model SiOCH: methylated a-SiO2, 2.8 Si-CH3 nm⁻², 1.4 OH nm⁻², reaction O-H* + Ru(EtCp)(NC4H4) → O-Ru(NC4H4)* + EtCpH (Ru(EtCp)(NC4H4) = (ethylcyclopentadienyl)(pyrrolyl)ruthenium), 10 Pa gas pressure, 1.45 nm² cell by transition-state theory on ωB97M-V//r2SCAN+rVV10 (remark: r2SCAN+rVV10 missed its lab check on sticking probabilities; a lower path may exist; one patch of a glass that a learned potential made; the product can fall back, so it assumes a further step that takes 1 s; the slab may have a lower form; with estimated vibrations) -> log10 of the net rate per site in s⁻¹, ignoring competing reactions (150 °C) -22.5, log10 of the net rate per site in s⁻¹, ignoring competing reactions (250 °C) -19.9, log10 of the net rate per site in s⁻¹, ignoring competing reactions (350 °C) -16.4, log10 of the net rate per site in s⁻¹, ignoring competing reactions (450 °C) -13.9